First-principles data

Compound	Symmetry	Method	Result
NaMnBrCl2	Cmcm	r2SCAN+U	net magnetization 0.00 μ_B/atom
cesium uranium telluride CsUTe<sub>6</sub>	Pnma, #62	r2SCAN+rVV10	spin splitting between the valence band edges 0.51 eV; spin splitting between the conduction band edges 0.40 eV